Computed values

Ir6 cluster on Pt(111) (non-reacted adsorption configuration) was studied in RPBE (remark: the same calculation in r2SCAN+rVV10 missed its lab check; the program warned about an electronic state), where its energy of the heaped or upright form less the flat-lying form equals 0.61 eV.
the TeO2F(OH)3²⁻ ion in water solution (singlet state, octahedral geometry) was studied in ωB97M-V/SMD//B3LYP-D4 with no outer waters, where its tellurium–fluorine Wiberg bond order (WBO) equals 0.35, its min. Wiberg BO for Te–O(oxo) equals 0.87, its max WBI(Te–O_oxo) equals 0.89, its lowest Te–OH WBI equals 0.51 and its maximum tellurium–hydroxide bond order (Wiberg) equals 0.52.
the monoanion [SbCl(OH)3]⁻ in water solution (singlet seesaw complex) was studied in B3LYP-D4/C-PCM with no outer waters, where its distance from the most positive H to its bonded O atom equals 0.973 Å, its ZPE correction equals 102.0 kJ mol⁻¹ and its CN(Sb) equals 4.
Within harmonic transition-state theory on rev-vdW-DF2, *CH3CH2I → *C2H5 + *I over Rh(111) (remark: this method missed its lab check on barriers) is found to have a log10 k_fwd (s⁻¹) at 200 °C of 9.6, a log10 k_fwd (s⁻¹) at 300 °C of 10.2, a log10 k_fwd (s⁻¹) at 400 °C of 10.7, a log10 of the backward rate constant in site⁻¹ s⁻¹ at 300 °C and unit coverages of -0.7 and a log10 of the reactive uptake coefficient per gas-surface collision at T = 300 °C of 0.0.
Within HSE06 on r2SCAN geometries, P-doped SiGe (F-43m, 6.25% of Si sites substituted, 1.5×10²¹ cm⁻³) (long-range-ordered alloy, regularly spaced neutral dopants, constrained to the pristine r2SCAN cell, no SO coupling) (remark: not checked against measurements) is found to have a ratio of free-electron concentration to dopant concentration of 1 and a computed band gap Eg of the undoped host of 1.091 eV.
The Cu_Si defect in Ni2Si (No. 62) was studied in DFT-r2SCAN, where its Ω_rel (supercell size: 192 sites) equals 0.3 Å^3, its d_min(defect–Ni) equals 2.37 Å, its Δr(Cu), displacement of the defect atom from the site centre equals 0.11 Å and its Q_Bader(Cu), defect atom equals 0.02 e.
HF* on W(110) was studied in rev-vdW-DF2 (remark: this method missed its lab check on binding energies), where its harmonic-oscillator adsorption free energy at 10 Pa, 200 °C equals 0.64 eV, its harmonic-oscillator adsorption free energy at 10 Pa, 300 °C equals 0.83 eV and its harmonic-oscillator adsorption free energy at 10 Pa, 400 °C equals 1.02 eV.
1-hexene adsorbed on clean Ru(0001) surface (1.01 nm² periodic slab, gas held at 10 Pa) was studied in transition-state theory on rev-vdW-DF2//r2SCAN+rVV10 (remark: this method missed its lab check on desorption), where its log10 of the equilibrium fractional coverage by the intact molecule at 250 °C, ignoring reactions equals 0.0.
Within DFT-HSE06, interstitial H in In4AsP3 (P-43m) (an ordered alloy) (remark: a charge may not be stable; a lower state may be missing) is found to have a (+/−) level relative to the valence band maximum of 1.12 eV and a (+/−) level's depth below the conduction band minimum of 0.03 eV.
gaseous Mo(CO)(NH3) (name: ammine(carbonyl)molybdenum) was studied in ωB97M-V without VV10//ωB97X-D3(BJ) (remark: not checked against measurements), where its static electronic polarizability (αxx + αyy + αzz)/3 equals 15.0 Å^3.
Within LAK on r2SCAN geometries, an O atom (bonded to 3 In at 2.04 to 2.17 Å) in amorphous In-Ga-Zn oxide (In:Ga:Zn = 10:1:1) (defect-free, quenched sample 4) (remark: such values missed their lab check; a learned potential made the glass) is found to have a ¹⁷O quadrupolar coupling constant C_Q of 4.78 MHz.
Within DFT-r2SCAN, an O atom (neighbours Ga at 1.85 Å (which has 4 O), Zn at 2.05 Å (5 O), In at 2.19 Å (4 O), In at 2.39 Å (6 O); 2.62 Å from the defect) at interstitial H (charge -1; as H on metal; nearest metals In at 1.8 Å, Zn at 2.0 Å, In at 2.8 Å, Ga at 2.9 Å and Zn at 3.2 Å) in amorphous mixed oxide of indium, gallium and zinc in the atomic proportions 1:3:2 (remark: such values missed their lab check; a learned potential made the glass; usually not the lowest form at this charge) is found to have a ¹⁷O quadrupolar coupling constant C_Q of -2.92 MHz and an asymmetry parameter η of the electric field gradient tensor of 0.34.
the gas-phase reaction Si(OMe)3(OiPr) → Si(OMe)3 + OiPr was studied in a collision-limit estimate on CCSD(T)//PBE0-D3(BJ) (remark: not checked against measurements), where its maximum possible log10 k∞ at 200 °C, k∞ in s⁻¹ equals -38.9, its maximum possible log10 k∞ at 300 °C, k∞ in s⁻¹ equals -28.6 and its maximum possible log10 k∞ at 400 °C, k∞ in s⁻¹ equals -21.3.
The Si_S defect in 2H-MoS2 was studied in DFT-HSE06, where its max. stable charge state q equals 0.00 e.
Within LAK on r2SCAN geometries, a Zn atom (bonded to 4 O; 2.94 Å from the defect) at interstitial H (charge -1; as a hydroxyl; nearest metals Zn at 2.4 Å, Zn at 2.5 Å, In at 2.5 Å, Zn at 2.5 Å and In at 2.9 Å) in amorphous In-Ga-Zn oxide (In:Ga:Zn = 5:1:6) (remark: such values missed their lab check; a learned potential made the glass; metals trap two of the electrons, and in HSE06 such forms are almost never as stable as charge +1; includes a lasting rearrangement of the glass) is found to have a ⁶⁷Zn quadrupole coupling constant (C_Q) of 23.7 MHz.
Within DFT-HSE06, the Ge_Zr defect in HfZrO4 (No. 2) (ordered alloy) is found to have a nearest-neighbor Ge-O distance (charge state +2) of 1.83 Å, a distance of the Ge atom from the lattice site, charge +2 of 0.46 Å, a nearest-neighbor Ge-O distance (charge state 0) of 1.86 Å, a distance of the Ge atom from the lattice site, charge 0 of 0.21 Å, a nearest-neighbor Ge-O distance (charge state -2) of 1.95 Å and a distance of the Ge atom from the lattice site, charge -2 of 0.27 Å.
The Mg_Si defect in beta-Si3N4 (No. 176) (net spin moment: 1 μB for charge -1, 0 μB for charge -2) was studied in DFT-HSE06 (remark: such energies were too low in their lab check), where its classical (Franck-Condon) emission energy for radiative electron capture at charge -1 equals 3.45 eV, its vertical photoionization energy for electron emission from charge state -2 equals 5.12 eV, its vertical photoluminescence energy for hole capture at charge -2 equals 0.65 eV and its vertical optical ionization energy, hole to the valence band, initial charge state -1 equals 2.32 eV.
Within transition-state theory on optB88-vdW//r2SCAN+rVV10, the reaction Mo(PhEt)(PhEt·H)* + H2 → Mo(PhEt·H)(H2)* + PhEt (with the co-reactant's H-H bond parted) on amorphous SiO2 with 4.1 OH per nm², carrying the product of O-H* + Mo(PhEt)2 → O-Mo(PhEt)(PhEt·H)* (1.45 nm² cell, gas at 10 Pa) (remark: not checked against measurements; a lower path may exist; one patch of a glass that a learned potential made; the precursor's own reaction is doubtful; the slab has a lower form; with estimated vibrations) is found to have a log10(k/s⁻¹) from the adsorbed state at 250 °C of 0.5.
Within PBEsol on r2SCAN geometries, Au on Ta's site in Ta2N (P-31m) (remark: not checked against measurements) is found to have a defect formation energy of dissolved Au, chemical potentials fixed by bulk Au and bulk Ta of 3.41 eV.
Within ωB97M-V/C-PCM//B3LYP-D4 with no outer waters, the aqueous equilibrium [Zr(OH)2(H2O)6]²⁺ + NH3 ⇌ [Zr(NH3)(OH)2(H2O)5]²⁺ + H2O (remark: not checked against measurements, and ωB97M-V/SMD's mean absolute error on binding constants is 8.1 log units) is found to have a log10(Keq) at T = 25 °C of 3.0.
The Ag_Hf defect in monoclinic HfO2 (net spin moment: 1 μB for charge -2, 0 μB for charge -3) was studied in DFT-r2SCAN (remark: the host also self-traps holes; such energies were too low in their lab check), where its vertical photoluminescence energy for hole capture at charge -3 equals 1.41 eV and its vertical optical ionization energy, hole to the valence band, initial charge state -2 equals 3.49 eV.
One N2 molecule in amorphous carbon-doped silicon oxide (SiCOH) with a methyl/Si molar ratio of one third (represented by Si30C10O55H30) (at the TS, bottleneck of one cell, d(center–nearest atom) = 1.34 Å in the unperturbed host, guest–host d_min = 2.47 Å for N···H) was studied in r2SCAN+rVV10 (remark: the glass is a bond-switching model), where its q_Bader(molecule) equals -0.02 e, its bond length of the molecule equals 1.112 Å, its maximum host-atom displacement equals 1.35 Å and its ΔE_strain of the amorphous host equals 0.54 eV.
gaseous TaF5(AsH3)⁺ (doublet, in loosely held pieces, cation of: (arsine)pentafluorotantalum) was studied in ωB97X-D3(BJ), where its energy of zero-point vibrations equals 0.965 eV.
Within scalar-relativistic PBE0, an isolated neutral Al–Os atom pair (lowest electronic state found, relative to the separated-atom limit) (remark: not checked against measurements) is found to have an interaction energy at a separation of 0.25 Å of 9274.2 eV, an interaction energy at a separation of 0.3 Å of 5908.4 eV, an interaction energy at a separation of 0.35 Å of 3960.5 eV, an interaction energy at a separation of 0.4 Å of 2759.3 eV, an interaction energy at a separation of 0.45 Å of 1967.0 eV and an interaction energy at a separation of 0.5 Å of 1421.6 eV.